DFT results

Within r²SCAN, the K_Y defect in YAG (YAG) (space group Ia-3d, No. 230) is found to have a dNN(K–O) at q = -1 of 2.48 Å and an off-center displacement of K (charge state -1) of 0.01 Å.